Simulation summary

Mg2NiGa6 (#12) by r2SCAN → per-atom electron population of the occupied Ni(3d) states 8.9, nickel 3d band centre (filled states only, Fermi level at zero) -2.15 eV, per-atom electron population of the occupied Ga(4s) states 1.1, gallium 4s band centre (filled states only, Fermi level at zero) -6.46 eV, per-atom electron population of the occupied Ga(4p) states 2.4, gallium 4p band centre (filled states only, Fermi level at zero) -4.02 eV
Pd5AgAl6 (#10) by r2SCAN → per-atom electron population of the occupied Pd(4d) states 9.4, palladium 4d band centre (filled states only, Fermi level at zero) -4.13 eV, per-atom electron population of the occupied Ag(4d) states 9.7, silver 4d band centre (filled states only, Fermi level at zero) -6.30 eV, per-atom electron population of the occupied Al(3p) states 2.2, aluminum 3p band centre (filled states only, Fermi level at zero) -4.32 eV
Ca2MgAu4Zn3 (#115) by r2SCAN → per-atom electron population of the occupied Au(5d) states 9.8, gold 5d band centre (filled states only, Fermi level at zero) -4.92 eV, per-atom electron population of the occupied Zn(3d) states 10, zinc 3d band centre (filled states only, Fermi level at zero) -7.55 eV
BaZnTeO5 (#15) by r2SCAN → per-atom electron population of the occupied Te(5p) states 1.2, barycentre of the filled part of the Te 5p band referenced to the valence band edge Ev -5.42 eV, per-atom electron population of the occupied O(2p) states 5.2, barycentre of the filled part of the O 2p band referenced to the valence band edge Ev -2.20 eV
Ag6Cu6Sb4SeS12 (I-43m) by r2SCAN → per-atom electron population of the occupied Ag(4d) states 9.8, silver 4d band centre (filled states only, Fermi level at zero) -3.85 eV, per-atom electron population of the occupied Cu(3d) states 9.7, copper 3d band centre (filled states only, Fermi level at zero) -2.04 eV, per-atom electron population of the occupied Sb(5s) states 1.8, antimony 5s band centre (filled states only, Fermi level at zero) -9.06 eV
K5SiO4(OH) (C2/m) by r2SCAN → per-atom electron population of the occupied K(3p) states 6.0, barycentre of the filled part of the K 3p band referenced to the valence band edge Ev -12.52 eV, per-atom electron population of the occupied H(1s) states 0.3, barycentre of the filled part of the H 1s band referenced to the valence band edge Ev -5.08 eV, per-atom electron population of the occupied Si(3p) states 0.9, barycentre of the filled part of the Si 3p band referenced to the valence band edge Ev -2.92 eV
Ni6SnSe2 (#107) by r2SCAN → per-atom electron population of the occupied Se(4p) states 4.5, selenium 4p band centre (filled states only, Fermi level at zero) -5.12 eV
La3Ti4O12 (#38) by r²SCAN+U → per-atom electron population of the occupied O(2p) states 4.9, oxygen 2p band centre (filled states only, Fermi level at zero) -5.29 eV
ZnIn12Bi3 (#123) by r2SCAN → per-atom electron population of the occupied Bi(6s) states 1.8, bismuth 6s band centre (filled states only, Fermi level at zero) -10.62 eV, per-atom electron population of the occupied Bi(6p) states 3.0, bismuth 6p band centre (filled states only, Fermi level at zero) -2.73 eV
YRh2Ga3 (P6/mmm) by r2SCAN → per-atom electron population of the occupied Ga(4p) states 2.2, gallium 4p band centre (filled states only, Fermi level at zero) -3.78 eV
Pd2PtGe2 (Cmc21) by r2SCAN → per-atom electron population of the occupied Pd(4d) states 9.3, palladium 4d band centre (filled states only, Fermi level at zero) -3.55 eV, per-atom electron population of the occupied Pt(5d) states 9.0, platinum 5d band centre (filled states only, Fermi level at zero) -3.56 eV, per-atom electron population of the occupied Ge(4s) states 1.4, germanium 4s band centre (filled states only, Fermi level at zero) -9.31 eV
Y4Co3Cu (#25) by r2SCAN → per-atom electron population of the occupied Y(4d) states 2.1, yttrium 4d band centre (filled states only, Fermi level at zero) -1.80 eV, per-atom electron population of the occupied Co(3d) states 7.9, cobalt 3d band centre (filled states only, Fermi level at zero) -2.03 eV, per-atom electron population of the occupied Cu(3d) states 9.7, copper 3d band centre (filled states only, Fermi level at zero) -3.54 eV
C20H24Cl2N8Ru (#79) by r²SCAN+rVV10 → per-atom electron population of the occupied Ru(4d) states 6.7, barycentre of the filled part of the Ru 4d band referenced to the valence band edge Ev -1.42 eV, per-atom electron population of the occupied C(2p) states 2.6, barycentre of the filled part of the C 2p band referenced to the valence band edge Ev -6.23 eV, per-atom electron population of the occupied N(2p) states 3.3, barycentre of the filled part of the N 2p band referenced to the valence band edge Ev -5.30 eV
La2O (#123) by r2SCAN → per-atom electron population of the occupied La(5d) states 2.0, lanthanum 5d band centre (filled states only, Fermi level at zero) -1.47 eV, per-atom electron population of the occupied La(4f) states 0.2, lanthanum 4f band centre (filled states only, Fermi level at zero) -2.05 eV, per-atom electron population of the occupied O(2p) states 4.7, oxygen 2p band centre (filled states only, Fermi level at zero) -4.85 eV
Rh2CuBi (#225) by r2SCAN → per-atom electron population of the occupied Bi(6p) states 3.1, bismuth 6p band centre (filled states only, Fermi level at zero) -5.01 eV
L-Mg2NF by r2SCAN → per-atom electron population of the occupied N(2p) states 5.1, barycentre of the filled part of the N 2p band referenced to the valence band edge Ev -1.32 eV, per-atom electron population of the occupied F(2p) states 5.8, barycentre of the filled part of the F 2p band referenced to the valence band edge Ev -6.52 eV
Sc2HfNiIr2Al3 (#38) by r2SCAN → per-atom electron population of the occupied Ir(5d) states 8.1, iridium 5d band centre (filled states only, Fermi level at zero) -3.07 eV, per-atom electron population of the occupied Al(3p) states 2.4, aluminum 3p band centre (filled states only, Fermi level at zero) -3.25 eV
GdTa3O9 (#62) by r2SCAN → per-atom electron population of the occupied Gd(5d) states 1.1, barycentre of the filled part of the Gd 5d band referenced to the valence band edge Ev -3.19 eV, per-atom electron population of the occupied Gd(4f) states 7.1, barycentre of the filled part of the Gd 4f band referenced to the valence band edge Ev -2.76 eV, per-atom electron population of the occupied Ta(5d) states 2.3, barycentre of the filled part of the Ta 5d band referenced to the valence band edge Ev -4.20 eV
Ca3Mg7In4 (#12) by r2SCAN → per-atom electron population of the occupied In(5s) states 1.6, indium 5s band centre (filled states only, Fermi level at zero) -5.61 eV, per-atom electron population of the occupied In(5p) states 3.7, indium 5p band centre (filled states only, Fermi level at zero) -1.76 eV
Ca2GaSn2 (#127) by r2SCAN → per-atom electron population of the occupied Ga(4s) states 1.4, gallium 4s band centre (filled states only, Fermi level at zero) -5.98 eV, per-atom electron population of the occupied Ga(4p) states 2.4, gallium 4p band centre (filled states only, Fermi level at zero) -2.64 eV, per-atom electron population of the occupied Sn(5s) states 1.5, tin 5s band centre (filled states only, Fermi level at zero) -7.35 eV
BaLaCuSi3 (#69) by r2SCAN → per-atom electron population of the occupied Ba(5p) states 5.9, barium 5p band centre (filled states only, Fermi level at zero) -13.40 eV, per-atom electron population of the occupied La(5d) states 2.2, lanthanum 5d band centre (filled states only, Fermi level at zero) -2.21 eV, per-atom electron population of the occupied La(4f) states 0.1, lanthanum 4f band centre (filled states only, Fermi level at zero) -1.83 eV
Mn3Ni4Ga (I4/mmm) by r2SCAN → per-atom electron population of the occupied Mn(3d) states 5.6, manganese 3d band centre (filled states only, Fermi level at zero) -2.96 eV, per-atom electron population of the occupied Ni(3d) states 8.8, nickel 3d band centre (filled states only, Fermi level at zero) -2.57 eV, per-atom electron population of the occupied Ga(4s) states 1.3, gallium 4s band centre (filled states only, Fermi level at zero) -7.72 eV
BiRh2Te2 (P63/mmc) by r²SCAN+rVV10 → per-atom electron population of the occupied Te(5s) states 1.8, tellurium 5s band centre (filled states only, Fermi level at zero) -11.68 eV, per-atom electron population of the occupied Te(5p) states 4.0, tellurium 5p band centre (filled states only, Fermi level at zero) -3.47 eV
Ce5Nb2O12 (C2/m) by r²SCAN+U → per-atom electron population of the occupied O(2p) states 4.8, barycentre of the filled part of the O 2p band referenced to the valence band edge Ev -4.64 eV
CsK3Cu2As2 (Pm) by r²SCAN+rVV10 → per-atom electron population of the occupied Cs(5p) states 5.9, barycentre of the filled part of the Cs 5p band referenced to the valence band edge Ev -9.58 eV, per-atom electron population of the occupied K(3p) states 6.0, barycentre of the filled part of the K 3p band referenced to the valence band edge Ev -14.97 eV, per-atom electron population of the occupied Cu(3d) states 9.8, barycentre of the filled part of the Cu 3d band referenced to the valence band edge Ev -2.00 eV
trisodium arsenide (#194) by r2SCAN → per-atom electron population of the occupied As(4s) states 1.8, barycentre of the filled part of the As 4s band referenced to the valence band edge Ev -9.01 eV, per-atom electron population of the occupied As(4p) states 4.8, barycentre of the filled part of the As 4p band referenced to the valence band edge Ev -0.85 eV
Rb2PuHfTe4 (P2/m) by r²SCAN+rVV10 → per-atom electron population of the occupied Te(5s) states 1.7, tellurium 5s band centre (filled states only, Fermi level at zero) -11.59 eV, per-atom electron population of the occupied Te(5p) states 4.7, tellurium 5p band centre (filled states only, Fermi level at zero) -3.21 eV
Sr2Pd4GaSn3 (#115) by r2SCAN → per-atom electron population of the occupied Sn(5s) states 1.5, tin 5s band centre (filled states only, Fermi level at zero) -7.57 eV, per-atom electron population of the occupied Sn(5p) states 2.9, tin 5p band centre (filled states only, Fermi level at zero) -2.71 eV
GdTcSi (#129) by r2SCAN → per-atom electron population of the occupied Si(3p) states 2.8, silicon 3p band centre (filled states only, Fermi level at zero) -3.14 eV
Ba2Au5Zn5 (#47) by r2SCAN → per-atom electron population of the occupied Ba(5p) states 6.0, barium 5p band centre (filled states only, Fermi level at zero) -13.73 eV, per-atom electron population of the occupied Au(5d) states 9.8, gold 5d band centre (filled states only, Fermi level at zero) -4.78 eV, per-atom electron population of the occupied Zn(3d) states 10, zinc 3d band centre (filled states only, Fermi level at zero) -7.59 eV
C3N (#65) by r²SCAN+rVV10 → per-atom electron population of the occupied C(2p) states 2.5, carbon 2p band centre (filled states only, Fermi level at zero) -6.21 eV, per-atom electron population of the occupied N(2p) states 3.0, nitrogen 2p band centre (filled states only, Fermi level at zero) -7.46 eV
YZrIn2 (Cmmm) by r2SCAN → per-atom electron population of the occupied Y(4d) states 2.2, yttrium 4d band centre (filled states only, Fermi level at zero) -2.00 eV, per-atom electron population of the occupied Zr(4d) states 3.1, zirconium 4d band centre (filled states only, Fermi level at zero) -1.47 eV, per-atom electron population of the occupied In(5s) states 1.1, indium 5s band centre (filled states only, Fermi level at zero) -5.93 eV